Computed values

| Compound | Symmetry | Case | Method | Result |
|---|---|---|---|---|
| L12 Pt3Pb | - | fixed Pt3Sn cell | PBEsol | bulk modulus K 263 GPa |
| TiSi2O6 | C222, orthorhombic | under an applied pressure of 4 GPa | rev-vdW-DF2 | computed min. direct gap 4.323 eV |